DFT results

We ran r2SCAN with half a core hole on an O atom (neighbours In at 2.13 Å (which has 6 O), In at 2.17 Å (5 O), In at 2.18 Å (5 O), In at 2.24 Å (5 O)) in a-InZnO (In:Zn = 2:1) (non-defective cell, melt-quench realization 2, spectrum broadened by 1 eV, photon energies calibrated using the experimental ZnO peak) (remark: not checked against measurements; a learned potential made the glass) and found that its X-ray absorption cross-section σ at O K-edge peak 1 of 3 is 1.09 Mb, its cross section at the 2nd of 3 maxima in the O K-edge NEXAFS is 0.97 Mb and its O K-edge absorption cross section at the 3rd of 3 peaks is 0.38 Mb.

When an O atom (neighbours Ga at 1.78 Å (which has 4 O), Ga at 1.78 Å (4 O)) in a-GaZnO (Ga:Zn = 1:1) (non-defective cell, melt-quench realization 1, spectrum broadened by 1 eV, photon energies calibrated using the experimental ZnO peak) is calculated with r2SCAN with half a core hole (remark: not checked against measurements; a learned potential made the glass), the X-ray absorption cross-section σ at O K-edge peak 1 of 2 is 0.94 Mb and the cross section at the 2nd of 2 maxima in the O K-edge NEXAFS is 1.04 Mb.

We ran r2SCAN with a full core hole on an O atom (neighbours Zn at 1.96 Å (which has 4 O), In at 2.17 Å (5 O), In at 2.18 Å (6 O), In at 2.27 Å (5 O)) in underdense amorphous InGaZnO4 of density 4.75 g/cm³ (non-defective cell, melt-quench realization 8, spectrum broadened by 1 eV, photon energies calibrated using the experimental ZnO peak) (remark: not checked against measurements; a learned potential made the glass) and found that its X-ray absorption cross-section σ at O K-edge peak 1 of 3 is 1.04 Mb, its cross section at the 2nd of 3 maxima in the O K-edge NEXAFS is 0.77 Mb and its O K-edge absorption cross section at the 3rd of 3 peaks is 0.82 Mb.

When an O atom (of a hydroxyl; neighbours Zn at 2.05 Å (which has 4 O), Zn at 2.23 Å (4 O), In at 2.29 Å (6 O), Zn at 2.44 Å (5 O); H at 0.972 Å; 0.97 Å from the defect) at interstitial H (charge +1; as a hydroxyl; nearest metals Zn at 2.4 Å, Zn at 2.6 Å, Zn at 2.6 Å, In at 2.7 Å and Zn at 2.8 Å) in a-InZnO (In:Zn = 1:2) (broadened by 1 eV, energy scale aligned to the experimental peak of ZnO) is calculated with r2SCAN with half a core hole (remark: not checked against measurements; a learned potential made the glass), the peak photoabsorption cross section in the single-peaked O K-edge spectrum is 1.46 Mb.

We ran r2SCAN with half a core hole on an O atom (neighbours Zn at 1.93 Å (which has 4 O), Zn at 1.95 Å (5 O), In at 2.05 Å (5 O)) in amorphous phase of In-Ga-Zn-O with 2:1:3 cation stoichiometry (non-defective cell, melt-quench realization 4, spectrum broadened by 1 eV, photon energies calibrated using the experimental ZnO peak) (remark: not checked against measurements; a learned potential made the glass) and found that its X-ray absorption cross-section σ at O K-edge peak 1 of 3 is 1.00 Mb, its cross section at the 2nd of 3 maxima in the O K-edge NEXAFS is 1.25 Mb and its O K-edge absorption cross section at the 3rd of 3 peaks is 0.68 Mb.

We ran r2SCAN with half a core hole on an O atom (of a hydroxyl; neighbours Ga at 1.87 Å (which has 5 O), Ga at 1.98 Å (5 O); H at 0.980 Å; 0.98 Å from the defect) at interstitial H (charge +1; as a hydroxyl; nearest metals Ga at 2.4 Å, Zn at 2.5 Å, Ga at 2.6 Å, Ga at 3.0 Å and Ga at 3.1 Å) in a-GaZnO (Ga:Zn = 2:1) (broadened by 1 eV, energy scale aligned to the experimental peak of ZnO) (remark: not checked against measurements; a learned potential made the glass) and found that its X-ray absorption cross-section σ at O K-edge peak 1 of 3 is 0.81 Mb, its cross section at the 2nd of 3 maxima in the O K-edge NEXAFS is 1.61 Mb and its O K-edge absorption cross section at the 3rd of 3 peaks is 0.63 Mb.

We ran r2SCAN with a full core hole on an O atom (neighbours In at 2.07 Å (which has 5 O), In at 2.12 Å (5 O), In at 2.18 Å (6 O), In at 2.22 Å (6 O)) in amorphous phase of In-Ga-Zn-O with 10:1:1 cation stoichiometry (non-defective cell, melt-quench realization 6, spectrum broadened by 1 eV, photon energies calibrated using the experimental ZnO peak) (remark: not checked against measurements; a learned potential made the glass) and found that its X-ray absorption cross-section σ at O K-edge peak 1 of 3 is 1.17 Mb, its cross section at the 2nd of 3 maxima in the O K-edge NEXAFS is 0.80 Mb and its O K-edge absorption cross section at the 3rd of 3 peaks is 0.72 Mb.

When an O atom (neighbours In at 2.09 Å (which has 6 O), In at 2.17 Å (6 O), In at 2.22 Å (6 O)) in a-InGaO (In:Ga = 2:1) (non-defective cell, melt-quench realization 8, spectrum broadened by 1 eV, photon energies calibrated using the experimental ZnO peak) is calculated with r2SCAN with a full core hole (remark: not checked against measurements; a learned potential made the glass), the X-ray absorption cross-section σ at O K-edge peak 1 of 3 is 0.98 Mb, the cross section at the 2nd of 3 maxima in the O K-edge NEXAFS is 0.74 Mb and the O K-edge absorption cross section at the 3rd of 3 peaks is 0.38 Mb.

We ran r2SCAN with half a core hole on an O atom (neighbours Ga at 1.84 Å (which has 4 O), Zn at 1.89 Å (4 O), Zn at 1.94 Å (4 O)) in a-GaZnO (Ga:Zn = 1:2) (non-defective cell, melt-quench realization 5, spectrum broadened by 1 eV, photon energies calibrated using the experimental ZnO peak) (remark: not checked against measurements; a learned potential made the glass) and found that its peak photoabsorption cross section in the single-peaked O K-edge spectrum is 1.31 Mb.

We ran LAK with a full core hole on r2SCAN geometries on an O atom (of a hydroxyl; neighbours Ga at 1.93 Å (which has 4 O), Zn at 2.07 Å (4 O), Zn at 2.31 Å (5 O); H at 0.969 Å; 0.97 Å from the defect) at interstitial H (charge +1; as a hydroxyl; nearest metals Ga at 2.5 Å, Zn at 2.6 Å, Zn at 2.9 Å, Zn at 2.9 Å and Zn at 3.0 Å) in a-GaZnO (Ga:Zn = 1:5) (broadened by 1 eV, energy scale aligned to the experimental peak of ZnO) (remark: not checked against measurements; a learned potential made the glass) and found that its X-ray absorption cross-section σ at O K-edge peak 1 of 3 is 1.17 Mb, its cross section at the 2nd of 3 maxima in the O K-edge NEXAFS is 0.81 Mb and its O K-edge absorption cross section at the 3rd of 3 peaks is 0.38 Mb.

We ran r2SCAN with half a core hole on an O atom (neighbours Ga at 1.85 Å (which has 4 O), Ga at 1.88 Å (5 O), In at 2.14 Å (5 O)) in amorphous phase of In-Ga-Zn-O with 2:3:1 cation stoichiometry (quenched structure 2 without defects, reorganized into a lower-energy form, spectrum broadened by 1 eV, energy scale aligned using the measured ZnO peak) (remark: not checked against measurements; a learned potential made the glass) and found that its X-ray absorption cross-section σ at O K-edge peak 1 of 3 is 0.84 Mb, its cross section at the 2nd of 3 maxima in the O K-edge NEXAFS is 1.09 Mb and its O K-edge absorption cross section at the 3rd of 3 peaks is 0.44 Mb.

We ran LAK with a full core hole on r2SCAN geometries on an O atom (neighbours In at 2.06 Å (which has 5 O), Zn at 2.10 Å (4 O), Zn at 2.15 Å (5 O), In at 2.29 Å (5 O); 2.8 Å from the defect) at an O vacancy (charge +2; the missing O was bonded to 2 In and 1 Zn; nearest metals Zn at 2.3 Å, In at 2.5 Å, In at 2.9 Å, Zn at 3.2 Å and In at 3.2 Å) in a-InZnO (In:Zn = 5:1) (broadened by 1 eV, energy scale aligned to the experimental peak of ZnO) (remark: not checked against measurements; a learned potential made the glass) and found that its X-ray absorption cross-section σ at O K-edge peak 1 of 3 is 1.06 Mb, its cross section at the 2nd of 3 maxima in the O K-edge NEXAFS is 0.47 Mb and its O K-edge absorption cross section at the 3rd of 3 peaks is 0.47 Mb.

When an O atom (neighbours Ga at 1.92 Å (which has 4 O), Zn at 1.95 Å (4 O), Ga at 2.00 Å (5 O), Ga at 2.01 Å (4 O); 2.87 Å from the defect) at an O vacancy (charge 0; the missing O was bonded to 2 Ga; nearest metals Ga at 1.7 Å, Ga at 1.7 Å, Zn at 2.7 Å, Ga at 2.9 Å and Zn at 3.1 Å) in amorphous phase of In-Ga-Zn-O with 1:4:1 cation stoichiometry (broadened by 1 eV, energy scale aligned to the experimental peak of ZnO) is calculated with r2SCAN with a full core hole (remark: not checked against measurements; a learned potential made the glass), the X-ray absorption cross-section σ at O K-edge peak 1 of 2 is 1.20 Mb and the cross section at the 2nd of 2 maxima in the O K-edge NEXAFS is 0.86 Mb.

We ran r2SCAN with a full core hole on an O atom (neighbours Ga at 1.83 Å (which has 4 O), Zn at 1.90 Å (4 O), In at 2.13 Å (5 O)) in amorphous phase of In-Ga-Zn-O with 1:2:1 cation stoichiometry (non-defective cell, melt-quench realization 6, spectrum broadened by 1 eV, photon energies calibrated using the experimental ZnO peak) (remark: not checked against measurements; a learned potential made the glass) and found that its peak photoabsorption cross section in the single-peaked O K-edge spectrum is 1.38 Mb.